Simulation summary

Formula; Space group; Case; Functional; Remark; Formation energy [eV]
ordered Zr₀.₅Ti₀.₅Pd₇; P4/mmm, no. 123; neutral Va(Pd) defect (site 3 of 5), 32-atom supercell, elemental reference states; r2SCAN; -; 1.66
InAl2NP2; Imm2; neutral Al vacancy, 30-atom cell, from the pure elements; r2SCAN; -; 6.20
KPO₂H₂; C2/c, no. 15; neutral Va(O) defect, 24-atom supercell, elemental reference states; LDA; doubtful: it includes the strain energy of another functional's geometry; 4.38
HfTa3Nb2N6; P3m1; neutral Hf-on-Ta antisite (site 3 of 3), 48-atom cell, from the pure elements; HSE06; doubtful: it includes the strain energy of another functional's geometry; -0.87
MgCd₂SnO₄; Amm2, no. 38; neutral Mgᵢ defect, 32-atom supercell, elemental reference states; PBEsol+D3(BJ); doubtful: it includes the strain energy of another functional's geometry; -0.90
Ta5Mo3; P4/mmm; neutral Ta vacancy (site 3 of 3), 32-atom cell, Mo-rich; MACE-MPA-0 (machine-learned potential); -; 3.39
ZnGaBi; F-43m; neutral Ga vacancy, 24-atom cell, from the pure elements; PBEsol; doubtful; 0.19
Pt₃Cu₅; R3̄m, no. 166; neutral Pt(Cu) defect (site 1 of 3), in the copper-rich limit, using a cell of 32 atoms; PET-OMat-S (machine-learned potential); -; 0.35
Ba₂CuGa₇; P4mm, no. 99; neutral Va(Ba) defect (next to 4 Cu and 12 Ga), 30-atom supercell, elemental reference states; PBEsol; -; 3.46
La₆CN₂O₃; C2/m, no. 12; neutral Va(La) defect (next to 2 C, 1 N and 3 O), 36-atom supercell, elemental reference states; WC; doubtful: it includes the strain energy of another functional's geometry; 4.28
ordered In₀.₄Al₀.₆N; I4̄m2, no. 119; neutral Va(N) defect (site 3 of 3), 50-atom supercell, elemental reference states; MACE-MPA-0 (machine-learned potential); -; 2.32
ZrTi₆Sn₄; R3̄m, no. 166; neutral Snᵢ defect, 33-atom supercell, elemental reference states; HSE06; doubtful: it includes the strain energy of another functional's geometry; 3.12
ordered YSc₁.₅Al₀.₅N₃; C2, no. 5; neutral Va(N) defect (site 1 of 3), 48-atom supercell, elemental reference states; r²SCAN+D3(BJ); -; 3.64
Sr₂LaTaO₆; P2₁/c, no. 14; neutral Va(O) defect (site 1 of 3), 40-atom supercell, elemental reference states; HSE06; doubtful: it includes the strain energy of another functional's geometry; 6.64
BeB2C2; Pmmn; neutral Be-on-B antisite (site 3 of 3), 40-atom cell, from the pure elements; SCAN+rVV10; doubtful: it includes the strain energy of another functional's geometry; 2.78
Ba3Nb2TiO9; P-3m1; neutral O vacancy (next to 2 Nb), 30-atom cell, from the pure elements; SevenNet-0 (machine-learned potential); -; 5.84
Pd₆B; C2/c, no. 15; neutral Va(B) defect, in the boron-rich limit, using a cell of 42 atoms; PET-OMAD-S (machine-learned potential); -; 1.69
YNiZn₁₁; P1̄, no. 2; neutral Va(Zn) defect (next to 2 Ni and 8 Zn), 26-atom supercell, elemental reference states; PBEsol; -; 1.26
LiTl2GaF6; P-3m1; neutral Ga-on-Tl antisite, 30-atom cell, from the pure elements; r²SCAN-L; doubtful: it includes the strain energy of another functional's geometry; 1.03
CuAsO₄; C2/c, no. 15; neutral Va(O) defect (site 1 of 2), 36-atom supercell, elemental reference states; r²SCAN+D4; -; 2.12
Y2Pt5Cu5; Pmmm; neutral Cu-on-Y antisite (18-fold site), 24-atom cell, from the pure elements; PET-OMat-S (machine-learned potential); -; 4.23
HfTi₄C₂N₃; R3m, no. 160; neutral Va(Ti) defect (site 4 of 4), 40-atom supercell, elemental reference states; PET-OMat-S (machine-learned potential); -; 5.93
LiLa2SbO6; P21/c; neutral H interstitial, 40-atom cell, from the pure elements; GAM; doubtful: it includes the strain energy of another functional's geometry; 2.13
La₂RuZn₃; R3̄m, no. 166; neutral Va(Zn) defect, 24-atom supercell, elemental reference states; PBEsol; -; 1.45
Cd₆S₄SeTe; P3m1, no. 156; neutral Va(Cd) defect (site 1 of 6), 36-atom supercell, elemental reference states; r²SCAN+D3(BJ)-ATM; doubtful: it includes the strain energy of another functional's geometry; 4.19
NaLi4NBr2; R-3m; neutral Li vacancy (6-fold site), 32-atom cell, from the pure elements; HSE06; doubtful: it includes the strain energy of another functional's geometry; 1.70
YCrPt6; P4/mmm; neutral Pt vacancy (next to 8 Pt and 4 Y), 32-atom cell, from the pure elements; MACE-MPA-0 (machine-learned potential); -; 1.49
Pt₂Cu₅Zn; Pbam, no. 55; neutral Zn(Pt) defect, 32-atom supercell, elemental reference states; PBEsol; -; 0.62
Sc₂Ru₁₂P₇; P6̄, no. 174; neutral Va(Sc) defect (15-fold site), 42-atom supercell, elemental reference states; r²SCAN+SOC; doubtful: it includes the strain energy of another functional's geometry; 4.85
TaCo₆Al₅; Cmmm, no. 65; neutral Va(Co) defect (8-fold site), 36-atom supercell, elemental reference states; PBEsol; -; 1.14
Ba₃As₂P; P6̄2m, no. 189; neutral Va(Ba) defect (site 1 of 2), 36-atom supercell, elemental reference states; optB88-vdW; doubtful: it includes the strain energy of another functional's geometry; 4.31
Mg₄Rh₂AuCu; R3̄m, no. 166; neutral Va(Cu) defect, 32-atom supercell, elemental reference states; r²SCAN+SOC; doubtful: it includes the strain energy of another functional's geometry; 0.51